Crystal, Space group, Functional, Result
iridium silver boride IrAgB, "Fdd2, no. 43", r2SCAN meta-GGA, unscreened free-electron (Drude) plasma energy 3.11 eV; lowest unscreened intraband plasma energy over electric-field directions 2.44 eV; energy of the lowest-lying plasmon 17.75 eV; solar-weighted absorptance of an optically thick sample 49 %; daylight transmittance of a 10 nm film 24 %; spectral width of the indefinite-permittivity range 0.00 eV
B2 AuYb, -, r2SCAN meta-GGA, unscreened free-electron (Drude) plasma energy 5.46 eV; energy of the lowest-lying plasmon 7.05 eV; quasi-static Q_LSPR (−ε1/ε2) at 633 nm 1.2; solar-weighted absorptance of an optically thick sample 32 %; daylight transmittance of a 10 nm film 54 %; avg. Im ε_inter for λ from 800 to 2500 nm 45
Ba3Rh3Sn intermetallic, "Cmcm, no. 63", r2SCAN meta-GGA, unscreened free-electron (Drude) plasma energy 2.50 eV; lowest unscreened intraband plasma energy over electric-field directions 1.00 eV; energy of the lowest-lying plasmon 10.56 eV; solar-weighted absorptance of an optically thick sample 47 %; daylight transmittance of a 10 nm film 28 %; spectral width of the indefinite-permittivity range 0.00 eV
CuGaAl6 intermetallic, "P4/mmm, no. 123", r2SCAN meta-GGA, unscreened free-electron (Drude) plasma energy 10.26 eV; lowest unscreened intraband plasma energy over electric-field directions 9.92 eV; energy of the lowest-lying plasmon 15.53 eV; quasi-static Q_LSPR (−ε1/ε2) at 633 nm 1.1; solar-weighted absorptance of an optically thick sample 12 %; daylight transmittance of a 10 nm film 9 %
LaNi2Al, P63/mmc, r2SCAN meta-GGA, unscreened free-electron (Drude) plasma energy 4.46 eV; lowest unscreened intraband plasma energy over electric-field directions 3.57 eV; energy of the lowest-lying plasmon 12.42 eV; quasi-static Q_LSPR (−ε1/ε2) at 633 nm 0.16; solar-weighted absorptance of an optically thick sample 40 %; daylight transmittance of a 10 nm film 29 %
Hf2Zr3Zn intermetallic, "P4/mmm, no. 123", r2SCAN meta-GGA, unscreened free-electron (Drude) plasma energy 4.21 eV; lowest unscreened intraband plasma energy over electric-field directions 3.44 eV; energy of the lowest-lying plasmon 16.39 eV; quasi-static Q_LSPR (−ε1/ε2) at 633 nm 0.26; solar-weighted absorptance of an optically thick sample 40 %; daylight transmittance of a 10 nm film 26 %
ScGa2Sn intermetallic, "P4/mmm, no. 123", r2SCAN meta-GGA, unscreened free-electron (Drude) plasma energy 7.30 eV; lowest unscreened intraband plasma energy over electric-field directions 7.24 eV; energy of the lowest-lying plasmon 14.30 eV; quasi-static Q_LSPR (−ε1/ε2) at 633 nm 0.50; solar-weighted absorptance of an optically thick sample 27 %; daylight transmittance of a 10 nm film 16 %
Na6InSn2 intermetallic, "R-3m, no. 166", r2SCAN meta-GGA, unscreened free-electron (Drude) plasma energy 2.19 eV; energy of the lowest-lying plasmon 9.49 eV; solar-weighted absorptance of an optically thick sample 56 %; daylight transmittance of a 10 nm film 35 %; spectral width of the indefinite-permittivity range 0.00 eV; avg. Im ε_inter for λ from 800 to 2500 nm 12
RhGa5 intermetallic, "Cmcm, no. 63", r2SCAN meta-GGA, unscreened free-electron (Drude) plasma energy 5.09 eV; lowest unscreened intraband plasma energy over electric-field directions 3.66 eV; energy of the lowest-lying plasmon 14.66 eV; quasi-static Q_LSPR (−ε1/ε2) at 633 nm 0.05; solar-weighted absorptance of an optically thick sample 37 %; daylight transmittance of a 10 nm film 16 %
MgRh2Bi intermetallic, "I4/mmm, no. 139", r2SCAN meta-GGA, unscreened free-electron (Drude) plasma energy 4.62 eV; lowest unscreened intraband plasma energy over electric-field directions 3.01 eV; energy of the lowest-lying plasmon 6.06 eV; quasi-static Q_LSPR (−ε1/ε2) at 633 nm 0.07; solar-weighted absorptance of an optically thick sample 43 %; daylight transmittance of a 10 nm film 24 %
GeIn2Pt2RhY3, "Amm2, no. 38", r2SCAN meta-GGA, unscreened free-electron (Drude) plasma energy 3.61 eV; lowest unscreened intraband plasma energy over electric-field directions 2.72 eV; energy of the lowest-lying plasmon 13.82 eV; solar-weighted absorptance of an optically thick sample 48 %; daylight transmittance of a 10 nm film 26 %; spectral width of the indefinite-permittivity range 0.00 eV
La2RuAgIn intermetallic, "P2_1/m, no. 11", r2SCAN meta-GGA, unscreened free-electron (Drude) plasma energy 2.65 eV; lowest unscreened intraband plasma energy over electric-field directions 2.41 eV; energy of the lowest-lying plasmon 11.62 eV; quasi-static Q_LSPR (−ε1/ε2) at 633 nm 0.10; solar-weighted absorptance of an optically thick sample 42 %; daylight transmittance of a 10 nm film 24 %
Zr4Ir3Pt intermetallic, "Pm, no. 6", r2SCAN meta-GGA, unscreened free-electron (Drude) plasma energy 3.42 eV; lowest unscreened intraband plasma energy over electric-field directions 3.09 eV; energy of the lowest-lying plasmon 13.71 eV; solar-weighted absorptance of an optically thick sample 45 %; daylight transmittance of a 10 nm film 22 %; spectral width of the indefinite-permittivity range 0.00 eV
calcium palladium boride CaPd12B4, "Im-3, no. 204", r2SCAN meta-GGA, unscreened free-electron (Drude) plasma energy 2.91 eV; quasi-static Q_LSPR (−ε1/ε2) at 633 nm 0.20; solar-weighted absorptance of an optically thick sample 44 %; daylight transmittance of a 10 nm film 28 %; avg. Im ε_inter for λ from 800 to 2500 nm 33
CaZn7Al5 intermetallic, "Imm2, no. 44", r2SCAN meta-GGA, unscreened free-electron (Drude) plasma energy 5.59 eV; lowest unscreened intraband plasma energy over electric-field directions 4.60 eV; energy of the lowest-lying plasmon 13.31 eV; quasi-static Q_LSPR (−ε1/ε2) at 633 nm 0.68; solar-weighted absorptance of an optically thick sample 22 %; daylight transmittance of a 10 nm film 10 %
Sc6RuGa2 intermetallic, "P-62m, no. 189", r2SCAN meta-GGA, unscreened free-electron (Drude) plasma energy 2.31 eV; lowest unscreened intraband plasma energy over electric-field directions 1.34 eV; energy of the lowest-lying plasmon 13.69 eV; quasi-static Q_LSPR (−ε1/ε2) at 633 nm 0.09; solar-weighted absorptance of an optically thick sample 45 %; daylight transmittance of a 10 nm film 37 %